Calculated properties

AlAu$_3$Sc$_4$ [R$\bar{3}$m] by r²SCAN → R(450 nm) 43 %, R(550 nm) 44 %, R(633 nm) 46 %, R(650 nm) 45 %
BiNiBa$_2$N [P4/mmm] by r2SCAN+rVV10 → R(450 nm) 38 %, R(550 nm) 39 %, R(633 nm) 44 %, R(650 nm) 44 %